We ran DFT (r2SCAN) on Y2TaNb3Ge4 (space group C222) and found that its average DOS within approximately ±0.2 eV of the Fermi level is 0.310 states/eV per atom. We ran hybrid DFT (HSE06) on CdLi₂S₂SiTe₂ (space group C2) (at the lattice parameters of Li₂ZnSiS₂Te₂) and found that its calculated minimum direct band gap is 2.999 eV. When C₂HfSi (space group R3m) is calculated with DFT (r2SCAN), the median of the optical transition energies is 4.922 eV. We ran WC on lead telluride (space group P6₃/mmc) (+2% axial strain along [0001] at fixed cross-section) and found that its strain energy per atom is 3.048 meV per atom, its tension-positive uniaxial stress is 1.472 GPa and its median of the optical transition energies is 2.137 eV. When Ni6AgAuZn4 (space group I4/mmm) is calculated with PET-OMat-S (machine-learned potential), the elastic stiffness constant C44 is 98.14 GPa, the ν_VRH is 0.376, the polycrystalline longitudinal elastic wave velocity v_l is 4.487 km/s, the polycrystalline transverse sound velocity is 2.001 km/s and the Debye temperature Θ_D from the average sound velocity is 287.8 K. We ran hybrid DFT (HSE06) on Ba3Sc2Cr2As2O5 (space group I4/mmm) (-3% biaxial strain in the (100) plane) and found that its calculated bandgap is 0.0 eV. We ran DFT-PBEsol on OSeSr₂ (space group P4/nmm) and found that its cell volume per atom is 24 Å³ per atom. We ran DFT-PBEsol on Mn₂RhSe₄ (space group C2/m) (spin spiral with a rotation angle of 120°) and found that its avg. NN distance r_NN is 2.457 Å.